Q: What does PBE0-D3(BJ) on r2SCAN+rVV10 geometries give for one triplet O2 molecule in non-crystalline Na2Si2O5 (remark: not checked against measurements; a learned potential made the glass; the search can miss sites where the gas takes an electron or reacts)?
A: The E_sol (most stable site, vs. free gas, < 0 if bound, median of 5 cells) is 0.06 eV.

Q: What does PBEsol give for TiO2 (anatase, 16 f.u.) with Sc on 1 of the Ti sites and Cl on 1 of the O sites (lowest-energy config. found, stress = 0, SG Pm, ideal anatase axes a ≤ b) (remark: the same calculation in r2SCAN+rVV10 missed its lab check; the cell is polar, so this may be a frozen ferroelectric's response)?
A: The frequency of the soft mode polarized along a is 59 cm⁻¹, the soft TO mode frequency for E ∥ b is 60 cm⁻¹, the frequency of the soft mode polarized along c is 309 cm⁻¹, the fraction of the a-axis ionic permittivity due to the soft mode is 0.17, the relative weight of the soft mode in the phonon part of the permittivity (E ∥ b) is 0.16 and the fractional soft-mode contribution to ε_ion along c is 0.12.

Task: estimate the r2SCAN result for hydrogen interstitial close to the amorphous HfO2/amorphous SiO2 interface (4.0 Å from interface 1 in a-HfO2, bonded to 1 O for q = +2 and to 3 Hf for q = -1) (remark: one site in one model; the H stays a proton, with its electrons on the stack's own atoms; its depth differs with its charge; the same calculation in HSE06 missed its lab check).
Answer: effective U for charge state 0 -3.35 eV

Task: estimate the r2SCAN ΔSCF on r2SCAN+rVV10 geometries result for a C atom (bonded to H and 2 C; one of 5 alike) of intact adsorbed SiPh(OMe)3 on a-Al2O3 (7.2 OH/nm²) (adsorbed at an areal density of 0.45/nm²) (remark: its lab check passed, but had no case like this; one small patch, and a learned potential made the glass; the surface is metastable, as it has a lower form).
Answer: C 1s core ionization energy (relative to the vacuum level of the surface with no adsorbate, calibrated using one experimental peak) 290.21 eV

Task: estimate the HISS result for an O vacancy with added H and F near the interface of amorphous HfO2 on amorphous InGaZnO4 (0.0 Å into the amorphous HfO2 from interface 1) (remark: one site in one model; includes a wider rearrangement of the stack; a lower structure may be missing; not checked against measurements).
Answer: passivation energy relative to H2 and F2 molecular reservoirs (negative = exothermic), EF at midgap of amorphous InGaZnO4 -4.57 eV and ΔEr of passivation by HF incorporation (ΔEr < 0 exothermic), EF = midgap of a-InGaZnO4 -1.53 eV

Q: What does binary-encounter-Bethe (BEB) theory on G0W0 levels//ωB97X-D3(BJ) give for gaseous Ga(NCO)2 (name: bis(isocyanato)gallium) (remark: this method missed its lab check)?
A: The maximum total EI cross section is 12.1 Å².

Q: What does r2SCAN give for O-site Se in β-gallium sesquioxide (C2/m, No. 12) (charge +2, on the O site with 3 Ga at 1.84 to 1.94 Å, atom: O with 1 Se at 1.86 Å and 2 Ga at 1.94 to 2.13 Å, 1.9 Å from the defect)?
A: The ground-state partial charge on oxygen from Bader analysis is -1.11 e and the shift in the QTAIM atomic charge of O from its value in the defect-free crystal is 0.19 e.

Task: estimate the HSE06 on r2SCAN geometries result for an O atom (bonded to 4 In; 2.98 Å from the defect) at interstitial H (charge -1; as a hydroxyl; nearest metals In at 2.6 Å, In at 2.6 Å, In at 2.7 Å, In at 2.7 Å and In at 3.1 Å) in amorphous indium-gallium oxide (3:1 In:Ga) (remark: such values missed their lab check; a learned potential made the glass; metals trap two of the electrons, and in HSE06 such forms are almost never as stable as charge +1; includes a lasting rearrangement of the glass).
Answer: ¹⁷O quadrupole coupling C_Q (eQV_zz/h) 1.97 MHz

Task: estimate the r2SCAN molecular dynamics result for the recoil ejection of NH3 from the surface of reconstructed amorphous Si3N4 with NH2 and NH, plus 5.2 HF per nm² (0.5899 eV recoil of NH3 as a whole along the outward surface normal, no covalent bonds to the surface, N 2.21 Å below the highest atom, 1.16 nm² cell, 0 K, single trajectory) (remark: may be off, as the trajectory didn't conserve energy well; a learned potential made the glass).
Answer: spin magnetic moment within the atom-centered spheres of the NH3 at 20.8 fs into the trajectory 0.00 μB, spin magnetic moment within the atom-centered spheres of the NH3 at 41.8 fs into the trajectory 0.00 μB, spin magnetic moment within the atom-centered spheres of the NH3 at 65.8 fs into the trajectory 0.00 μB, spin magnetic moment within the atom-centered spheres of the NH3 at 91.3 fs into the trajectory 0.00 μB, spin magnetic moment within the atom-centered spheres of the NH3 at 119.8 fs into the trajectory 0.00 μB and spin magnetic moment within the atom-centered spheres of the NH3 at 149.8 fs into the trajectory 0.00 μB

Q: What does PBEsol ΔSCF on r2SCAN+rVV10 geometries give for a C atom (bonded to 3 H and In; one of 3 alike) of intact adsorbed InMe3 on amorphous Si2N2O (NH2: 1.7 nm⁻², OH: 3.4 nm⁻², NH: 3.4 nm⁻²) (adsorbed at an areal density of 0.85/nm²) (remark: not checked against measurements; one small patch, and a learned potential made the glass; the surface is metastable, as it has a lower form)?
A: The EB(C 1s) − EB(C 1s, C bonded to 3 H and In in gas-phase InMe3) is -1.23 eV.

Q: What does PBE0-D3(BJ)//ωB97X-D3(BJ) give for dissociative electron attachment to gas-phase AsH2(NiPr2) forming NiPr2⁻ and AsH2 (remark: not checked against measurements)?
A: The reaction threshold energy from thermochemistry at 0 K is 1.45 eV.

Q: What does r2SCAN-D4//ωB97X-D3(BJ) give for the gas-phase addition pathway from MoO2Cl2 + HF to MoO(OH)Cl2F (remark: not checked against measurements)?
A: The H(TS) − H(separated reactants) at 298 K on the singlet (S = 0) surface is 38.2 kJ mol⁻¹.

Q: What does binary-encounter-Bethe (BEB) theory on G0W0 levels//ωB97X-D3(BJ) give for gaseous Rh(OH)2 (name: dihydroxorhodium) (remark: not checked against measurements)?
A: The Maxwell-averaged electron ionisation rate coefficient ⟨σv⟩ at Te = 2 eV is 3.2e-16 m³/s, the Maxwell-averaged electron ionisation rate coefficient ⟨σv⟩ at Te = 3 eV is 2.5e-15 m³/s, the Maxwell-averaged electron ionisation rate coefficient ⟨σv⟩ at Te = 5 eV is 1.5e-14 m³/s and the Maxwell-averaged electron ionisation rate coefficient ⟨σv⟩ at Te = 10 eV is 7.4e-14 m³/s.

Q: What does ωB97M-V//ωB97X-D3(BJ) give for gaseous Mn(CF3)(CO)4 (name: tetracarbonyl(trifluoromethyl)manganese)?
A: The change in anion energy upon geometry optimization from the neutral structure is -0.81 eV.

Q: What does rev-vdW-DF2 give for the reaction CHCCH(CH)O* → CHCHO* + CHC* on Ir(100) (remark: this method missed its lab check)?
A: The activation energy from the adsorbed reactant is 0.67 eV.

Q: What does r2SCAN+rVV10 give for the reaction Si-Si + H2 → Si-H + H-Si of one molecule with one Si-Si bond in SiN:H (Si-rich, amorphous, H content 13 at.%, model Si52N56H16) (at one 2.37 Å bond picked as typical, with the attacked Si bonded to 1 H, 2 N and 1 Si, and the leaving Si to 2 N and 2 Si at angles of 105°, 115° and 124° to the bond, with the molecule beside it, before it reacts) (remark: the glass is a bond-switching model)?
A: The net charge on the attacked Si by Bader partitioning is 2.30 e, the Bader charge of the leaving silicon is 1.73 e, the Bader effective charge of the attacking H atom from the molecule is -0.04 e and the atoms-in-molecules (AIM) net charge of the transferred hydrogen is -0.08 e.

Q: What does HSE06 give for B-site Mn in boron nitride (F-43m, No. 216) (charge 0, spin 2, about D2d symmetry, nucleus: B with 4 N at 1.54 to 1.58 Å, 2.6 Å from the atom with the most spin, mean of 8 alike) (remark: the ground state is unsure; in a test radical the isotropic part was over 25% off the all-electron value)?
A: The isotropic component of the boron-11 hyperfine interaction is 3.49 MHz and the b(¹¹B) (A∥ = a + 2b) is 1.37 MHz.

Q: What does HSE06 give for La-site Hf in cubic lanthanum sesquioxide (Wyckoff 8a site with 6 O neighbours, mean distance 2.45 Å, chemical potentials set to the elemental phases) (remark: a hybrid suits this metal reservoir poorly; not checked against measurements)?
A: The defect formation energy ΔHD,q (q = 0, EF = EV) is 1.25 eV.

Q: What does CCSD(T)//ωB97X-D3(BJ) give for the gas-phase reaction e + Ru(CO)3(PH3) → PH3⁺ + Ru(CO)3 + 2e (remark: not checked against measurements; some of this molecule's thresholds have a large triples correction)?
A: The reaction threshold energy from thermochemistry at 0 K is 11.41 eV.

Task: estimate the HISS result for Ga-site Cu in gallium monoarsenide (μ_tot(q = 0) = 2 μB, μ_tot(q = -1) = 1 μB) (remark: from an extrapolated curve; such barriers missed their lab check, and real ones can be far lower).
Answer: hole capture barrier Eb (classical, CCD, initial charge state q = -1) 0.07 eV

Q: What does r2SCAN+rVV10 give for a surface Si atom (bonded to O and 2 Si, and to Cl of the adsorbate; 1.5 Å below the adsorbate-free surface's top heavy atom) beside reacted SnCl4 (split into Cl3Sn (on Si) and Cl (on Si)) on Si(100)-(2×1), with one OH and one H on each dimer, and every OH on the same side of the row (coverage 0.85 per nm²) (remark: the surface is metastable, as it has a lower form; other products may be lower)?
A: The d(Si–O) is 1.65 Å, the silicon–silicon bond length is 2.34 Å and the surface–adsorbate Si–Cl bond length is 2.08 Å.

Task: estimate the ωB97M-V/SMD//B3LYP-D4 result for the second intermediate in the aqueous cleavage of the Si-O bond of SiF3-OHf(OH)3 (a cluster model of a silicate of Hf) by water (3 further explicit waters, in pure water, associative path; at this point: adduct).
Answer: Wiberg bond index of the Si–O bond to the leaving group 0.62, central Si atomic charge (IAO) 2.01 e and intrinsic atomic orbital (IAO) charge of the departing oxygen -0.83 e

Task: estimate the rev-vdW-DF2 result for an ordered monolayer of the carboxylic acid C9H18O2 (R-COOH → RCOO* + ½ H2, R = octyl) on adsorbate-free Pt(111) surface (grafting density 5 molecules/nm², 1 per simulation cell) (remark: this kind of calculation missed its lab check; such tilts were far too large).
Answer: chain tilt angle from the surface normal 33 deg

Q: What does r2SCAN give for O-site N adjacent to an interstitial H atom in α-quartz germanium(IV) oxide (charge 0, C1 symmetry, local vibrational mode: the 3rd highest of 3, a bend or wag of H across its bond to N, in a phonon gap) (remark: its lab check passed, but had no case like this)?
A: The vibrational frequency in the harmonic approximation is 684 cm⁻¹ and the ν̃_harm (¹⁴N → ¹⁵N at the defect's N) is 677 cm⁻¹.

Q: What does optB88-vdW//rev-vdW-DF2 give for SiBrN(CH3)2* ⟶ SiN(CH3)2* + Br* on the Si-terminated ZrSi2(021) surface (c < a < b) (remark: the same calculation in rev-vdW-DF2 missed its lab check; the barrier may be too low, as DFT didn't follow the whole path)?
A: The activation energy from the adsorbed reactant is 0.15 eV.

Task: estimate the r2SCAN result for a Si dangling bond (backed by three O) with B in place of the Si near the interface of SiO2 on Si0.5Ge0.5(001) strained to Si (3.2 Å into the amorphous SiO2 from interface 2) (remark: one site in one model; not checked against measurements).
Answer: passivation reaction energy (negative if exothermic) exchanging atoms with α-rhombohedral B and Si (Fermi level at mid-gap of Si0.5Ge0.5) -0.96 eV

Q: What does r2SCAN+rVV10 give for a bilayer of GaSe-type GaInS2 (S-Ga-In-S from the bottom) on GaSe in AbbA BaaB stacking (site letters run upward, cations lowercase and anions uppercase, layers constrained to equal in-plane lattice constants) (remark: not checked against measurements)?
A: The calculated bandgap is 1.83 eV.

Task: estimate the HSE06 on r2SCAN geometries result for an In atom (bonded to 6 O; 3.60 Å from the defect) at an O vacancy holding one H (charge +1; as H on metal; the missing O was bonded to 4 In; nearest metals In at 1.9 Å, In at 2.2 Å, In at 2.2 Å, In at 2.7 Å and In at 3.4 Å) in amorphous In2O3 (remark: such values missed their lab check, which had only other elements; a learned potential made the glass).
Answer: C_Q(¹¹⁵In) 316 MHz

Task: estimate the HSE06 on r2SCAN geometries result for an In atom (bonded to 5 O; 3.75 Å from the defect) at interstitial H (charge -1; as H on metal; nearest metals Ga at 1.8 Å, In at 1.9 Å, Ga at 2.2 Å, Ga at 3.2 Å and Ga at 3.3 Å) in amorphous In-Ga-Zn oxide (In:Ga:Zn = 1:4:1) (remark: such values missed their lab check, which had only other elements; a learned potential made the glass; usually not the lowest form at this charge; includes a lasting rearrangement of the glass).
Answer: C_Q(¹¹⁵In) 296 MHz

Q: What does PW6B95-D3(BJ)//ωB97X-D3(BJ) give for the NiCl···SiCl4 product complex formed by gas-phase abstraction from NiCl2 by SiCl3 (doublet state) (remark: not checked against measurements)?
A: The enthalpy change from the free reactants at 298 K is -186.8 kJ mol⁻¹.

Task: estimate the r2SCAN+rVV10 result for the reaction Pt(MeCp)Me3 → Pt(MeCp)Me2* + Me* (dissociative adsorption) on clean aluminum (111) surface (1.10 nm² surface cell) (remark: this method missed its lab check on barriers; a barrierless path may exist; a higher saddle may lie on the way; a lower path may exist).
Answer: forward reaction barrier from the adsorbed state 0.22 eV, TS energy vs. separated reactants -0.73 eV and overall energy barrier (largest rise from any state to a later one) 0.22 eV

Q: What does PBEsol give for the band of the antisymmetric N-C stretch of CH3 bonded to N (mixed with the rock of CH3 bonded to N; one mode per cell) at the reacting site after the step O-Hf(C5H5)(NMe2)2* → O-HfH(C5H5)(NMe2)* + MeN=CH2 (earlier: HfCp(NMe2)3 binds at O-H and loses NMe2 as HNMe2) on Q³ α-cristobalite SiO2(101) surface (4.9 SiOH nm⁻²) (cell area 1.6 nm²) (remark: not checked against measurements; the product may have lower forms; rough, from few k-points)?
A: The in-plane IR intensity per cell (x + y) is 1.5 km/mol.